[r2SCAN+rVV10 with PBEsol's Born charges and ε∞] perovskite-structured GdScO3, (001)-oriented film under +1% biaxial strain, space group P21/m, pseudocubic axes with a ≤ b, single domain, 0 K, constant strain (remark: not checked against measurements): permittivity between fields of ±1 MV/cm (normal to the film) = 22.5, polarization induced by 1 MV/cm (normal to the film) = 1.90 μC/cm², energy density stored at 1 MV/cm (normal to the film) = 0.96 J/cm³
[PBEsol] rutile TiO2 with 1 Er for Ti and 1 Ta for Ti in 8 formula units, lowest arrangement found, stress-free, space group Cm, the ideal rutile cell's axes a ≤ b, single domain at 0 K and fixed strain (remark: the same calculation in r2SCAN+rVV10 missed its lab check; the cell is polar, so this may be a frozen ferroelectric's response; undoped rutile TiO2 comes out much too soft): permittivity between fields of ±1 MV/cm (along b) = 132, polarization induced by 1 MV/cm (along b, in the stiffer sense) = 10.88 μC/cm², energy density stored at 1 MV/cm (along b, in the stiffer sense) = 4.49 J/cm³, polarization induced by 1 MV/cm (along b, in the softer sense) = 12.39 μC/cm², energy density stored at 1 MV/cm (along b, in the softer sense) = 5.02 J/cm³
[PBEsol] TiO2 crystallized in the anatase phase, single-domain (101) film, -3% epitaxial strain, C2/m phase, parent anatase axes, T = 0 K, fixed strain (remark: the same calculation in r2SCAN+rVV10 missed its lab check): permittivity between fields of ±1 MV/cm (normal to the film) = 66.7, polarization induced by 1 MV/cm (normal to the film) = 5.82 μC/cm², energy density stored at 1 MV/cm (normal to the film) = 2.87 J/cm³
[r2SCAN+rVV10 with PBEsol's Born charges and ε∞] RP-phase Sr2TiO4, monodomain epitaxial (001) film, misfit strain +1%, I4/mmm symmetry, a ≤ b in the ideal RP setting, at 0 K and constant strain (remark: this method missed its lab check): permittivity between fields of ±1 MV/cm (normal to the film) = 18.0, polarization induced by 1 MV/cm (normal to the film) = 1.50 μC/cm², energy density stored at 1 MV/cm (normal to the film) = 0.75 J/cm³
[LDA] TiO2 in the rutile structure, (001) film clamped to the lattice of RuO2, space group P42/mnm, the ideal rutile cell's axes a ≤ b, single domain at 0 K and fixed strain (remark: the same calculation in r2SCAN+rVV10 missed its lab check; undoped rutile TiO2 comes out much too soft): permittivity between fields of ±1 MV/cm (normal to the film) = 190, polarization induced by 1 MV/cm (normal to the film) = 16.75 μC/cm², energy density stored at 1 MV/cm (normal to the film) = 7.96 J/cm³
[r2SCAN+rVV10 with PBEsol's Born charges and ε∞] anatase TiO2 with 1 B for Ti and 1 F for O in 8 formula units, lowest arrangement found, stress-free, space group P1, the ideal anatase cell's axes a ≤ b, single domain at 0 K and fixed strain (remark: this method missed its lab check; the cell is polar, so this may be a frozen ferroelectric's response): permittivity between fields of ±1 MV/cm (along a) = 46.9, polarization induced by 1 MV/cm (along a, in the stiffer sense) = 3.97 μC/cm², energy density stored at 1 MV/cm (along a, in the stiffer sense) = 1.95 J/cm³, polarization induced by 1 MV/cm (along a, in the softer sense) = 4.17 μC/cm², energy density stored at 1 MV/cm (along a, in the softer sense) = 2.09 J/cm³
[r2SCAN+rVV10 with PBEsol's Born charges and ε∞] Be-doped rock-salt MgO (4 Be replacing Mg in 16 formula units), single SQS cell clamped at its stress-free shape and volume, P1 space group, pseudocubic setting with a ≤ b ≤ c, one domain, T = 0 K (remark: not checked against measurements; r2SCAN+rVV10 misses the rise in permittivity seen in real (Be,Mg)O films): permittivity between fields of ±1 MV/cm (along c) = 9.95, polarization induced by 1 MV/cm (along c, in the stiffer sense) = 0.79 μC/cm², energy density stored at 1 MV/cm (along c, in the stiffer sense) = 0.39 J/cm³, polarization induced by 1 MV/cm (along c, in the softer sense) = 0.79 μC/cm², energy density stored at 1 MV/cm (along c, in the softer sense) = 0.40 J/cm³
[r2SCAN+rVV10 with PBEsol's Born charges and ε∞] rutile TiO2 with 2 Y for Ti and 1 O vacancy in 24 formula units, lowest arrangement found, stress-free, space group P1, the ideal rutile cell's axes a ≤ b, single domain at 0 K and fixed strain (remark: this method missed its lab check; the rutile cell can't hold a distortion that may lower it; the cell is polar, so this may be a frozen ferroelectric's response; undoped rutile TiO2 comes out much too soft): permittivity between fields of ±1 MV/cm (along c) = 213, polarization induced by 1 MV/cm (along c, in the stiffer sense) = 15.22 μC/cm², energy density stored at 1 MV/cm (along c, in the stiffer sense) = 6.76 J/cm³, polarization induced by 1 MV/cm (along c, in the softer sense) = 22.36 μC/cm², energy density stored at 1 MV/cm (along c, in the softer sense) = 7.88 J/cm³
[r2SCAN+rVV10 with PBEsol's Born charges and ε∞] TiO2 (rutile phase, 16-f.u. supercell, 1 Ti replaced with Zr), stress-free, space group Fmmm, the ideal rutile cell's axes a ≤ b, single domain at 0 K and fixed strain (remark: this method missed its lab check; functionals disagree on whether it's polar; its symmetry isn't settled; undoped rutile TiO2 comes out much too soft): permittivity between fields of ±1 MV/cm (along b) = 237, polarization induced by 1 MV/cm (along b) = 20.91 μC/cm², energy density stored at 1 MV/cm (along b) = 7.48 J/cm³
[LDA] rutile TiO2 supercell (8 formula units) with 4 Al and 4 Sb substituting for Ti atoms, lowest arrangement found, stress-free, space group P-421m, the ideal rutile cell's axes a ≤ b, single domain at 0 K and fixed strain (remark: the same calculation in r2SCAN+rVV10 missed its lab check; undoped rutile TiO2 comes out much too soft): permittivity between fields of ±1 MV/cm (along b) = 11.7, polarization induced by 1 MV/cm (along b) = 0.95 μC/cm², energy density stored at 1 MV/cm (along b) = 0.47 J/cm³
[LDA] anatase-phase TiO2 with 2 Ti replaced by V and 2 O replaced by N in a cell of 8 formula units, most stable of the configurations tested, unstressed P21 structure, axes as in ideal anatase with a ≤ b, single-domain constant-strain values at 0 K (remark: the same calculation in r2SCAN+rVV10 missed its lab check; the cell is polar, so this may be a frozen ferroelectric's response): permittivity between fields of ±1 MV/cm (along b) = 43.0, polarization induced by 1 MV/cm (along b, in the stiffer sense) = 3.69 μC/cm², energy density stored at 1 MV/cm (along b, in the stiffer sense) = 1.83 J/cm³, polarization induced by 1 MV/cm (along b, in the softer sense) = 3.76 μC/cm², energy density stored at 1 MV/cm (along b, in the softer sense) = 1.88 J/cm³
[r2SCAN+rVV10 with PBEsol's Born charges and ε∞] periodic stack of TiO2 and SiO2 (101) layers sharing one rutile lattice, P21/c, 2:2 cation planes per period, zero-stress geometry, ideal rutile frame, monodomain, fixed strain, 0 K (remark: this method missed its lab check; undoped rutile TiO2 comes out much too soft): permittivity between fields of ±1 MV/cm (normal to the layers) = 23.9, polarization induced by 1 MV/cm (normal to the layers) = 2.03 μC/cm², energy density stored at 1 MV/cm (normal to the layers) = 1.01 J/cm³
[PBEsol] anatase TiO2 with 1 Sc for Ti and 1 F for O in 16 formula units, lowest arrangement found, stress-free, space group Pmm2, the ideal anatase cell's axes a ≤ b, single domain at 0 K and fixed strain (remark: the same calculation in r2SCAN+rVV10 missed its lab check): permittivity between fields of ±1 MV/cm (along b) = 71.4, polarization induced by 1 MV/cm (along b) = 6.23 μC/cm², energy density stored at 1 MV/cm (along b) = 3.01 J/cm³
[PBEsol] periodic stack of TiO2 and SnO2 (110) layers sharing one rutile lattice, 3 and 1 cation planes in turn, stress-free, space group P1, the ideal rutile cell's axes a ≤ b, single domain at 0 K and fixed strain (remark: the same calculation in r2SCAN+rVV10 missed its lab check; the rutile cell can't hold a distortion that may lower it; the cell is polar, so this may be a frozen ferroelectric's response; undoped rutile TiO2 comes out much too soft): permittivity between fields of ±1 MV/cm (normal to the layers) = 47.5, polarization induced by 1 MV/cm (normal to the layers, in the stiffer sense) = 4.11 μC/cm², energy density stored at 1 MV/cm (normal to the layers, in the stiffer sense) = 2.05 J/cm³, polarization induced by 1 MV/cm (normal to the layers, in the softer sense) = 4.12 μC/cm², energy density stored at 1 MV/cm (normal to the layers, in the softer sense) = 2.05 J/cm³
[r2SCAN+rVV10 with PBEsol's Born charges and ε∞] rutile TiO2 with 2 Nd for Ti and 1 O vacancy in 12 formula units, lowest arrangement found, stress-free, space group P1, the ideal rutile cell's axes a ≤ b, single domain at 0 K and fixed strain (remark: this method missed its lab check; the rutile cell is partly reconstructed; the rutile cell can't hold a distortion that may lower it; the cell is polar, so this may be a frozen ferroelectric's response; undoped rutile TiO2 comes out much too soft): permittivity between fields of ±1 MV/cm (along b) = 53.9, polarization induced by 1 MV/cm (along b, in the stiffer sense) = 4.59 μC/cm², energy density stored at 1 MV/cm (along b, in the stiffer sense) = 2.29 J/cm³, polarization induced by 1 MV/cm (along b, in the softer sense) = 4.77 μC/cm², energy density stored at 1 MV/cm (along b, in the softer sense) = 2.41 J/cm³
[LDA] periodic stack of TiO2 and SiO2 (101) layers sharing one rutile lattice, P21/c, 2:1 cation planes per period, zero-stress geometry, ideal rutile frame, monodomain, fixed strain, 0 K (remark: the same calculation in r2SCAN+rVV10 missed its lab check; undoped rutile TiO2 comes out much too soft): permittivity between fields of ±1 MV/cm (normal to the layers) = 35.5, polarization induced by 1 MV/cm (normal to the layers) = 3.05 μC/cm², energy density stored at 1 MV/cm (normal to the layers) = 1.53 J/cm³